Calculated properties

Q: What does PW91 give for HfAlC2 (P4/mmm)?
A: The calculated Eg is 0.00 eV.

Q: What does TPSS give for NbPtS4 (P2/m) (at 6 GPa)?
A: The calculated Eg is 0.00 eV.

Task: estimate the LDA (VWN) result for WTiSe2Te2 (P3m1).
Answer: calculated Eg 0.00 eV

Task: estimate the GW (G₀W₀@PBE) result for 3C-SiC (F-43m).
Answer: calculated Eg 2.22 eV
When it is measured, the band gap is 2.2 eV (β (cubic, diamond-type)).